Within r2SCAN, the (210) surface of Mn2VAl in Fm-3m is found to have a WF of 4.0 eV.
Cu on Ga's site in β-Ga2O3 in C2/m was studied in r²SCAN, against HSE06's band edges, where its donor transition level below the conduction band minimum equals 3.70 eV, its acceptor ionisation energy (EA − EV) equals 2.65 eV, its deepest defect transition level, from the nearer of the VBM and CBM equals 1.53 eV, its peak emission energy Eem of the defect equals 1.82 eV and its classical capture barrier equals 1.01 eV.
Within r2SCAN, a neutral O vacancy defect in orthorhombic SrZrO3 in Pnma is found to have a change in total cell magnetization due to one vacancy of 0.00 μB.
Zn24TaV15O64 in Cm was studied in r2SCAN, where its cell volume per atom equals 11 A^3/atom.
Cu2BeGeSe4 in I-42m was studied in r²SCAN+rVV10, where its E_form equals -0.4 eV per atom.
The (001) surface of Pd3Bi2S2 in C2/m was studied in r2SCAN, where its adsorption energy E_ads of O at the r2SCAN level equals 1.38 eV, its CO adsorption energy (r2SCAN) equals -0.28 eV and its E_ads(O) − E_ads(CO) (r²SCAN) equals 1.661 eV.
K2Ti2O5 in C2/m was studied in HSE06, where its E_form equals -2.8 eV per atom.
KSnTe2 in I4/mcm was studied in HSE06, where its calculated E_gap equals 0.0 eV.
Within r²SCAN+rVV10, LiAgSiF6 in P-31c is found to have a crystallographic density Dx of 3.93 g/cm^3, an energy relative to the most stable decomposition products of 21 meV/atom and an E_coh of 4.59 eV per atom.
Within r²SCAN+rVV10, the (11-20) surface of CdGaSbSe in R3m (against: Si) is found to have an ionization energy (IE) calculated with a semilocal XC functional of 4.99 eV and a χ (semilocal DFT) of 4.38 eV.
Within r2SCAN, PdCd3 in I4/mmm is found to have a crystallographic density Dx of 9.93 g/cm^3, an energy relative to the most stable decomposition products of 21 meV/atom, an E_coh of 2.08 eV per atom and a density of states at the Fermi level of 0.27 per eV per atom.
Co2Pt3 in I4/mmm was studied in r2SCAN, where its Wulff shape elongation equals 1, its equilibrium morphology flatness equals 1.22, its surface energy weighted by Wulff facet area fractions equals 1.84 J m⁻², its formation energy ΔEf for a 5 nm crystallite equals 0.061 eV per atom and its ECS sphericity equals 0.92.
Within r2SCAN, the (10-14) surface of HfTiCN in R3m is found to have a r2SCAN molecular adsorption energy of H2O of -0.80 eV.
Within r²SCAN+rVV10, IrCuAl2 in P4/mmm is found to have a shear modulus μ of 96 GPa and a Young's modulus (Y) of 247 GPa.
Within r²SCAN+U, CrTi2O5 in Cmcm is found to have an E_form of -2.9 eV per atom.
ScZrN2 in R-3m was studied in r2SCAN, where its shear modulus μ equals 174 GPa and its Young's modulus (Y) equals 419 GPa.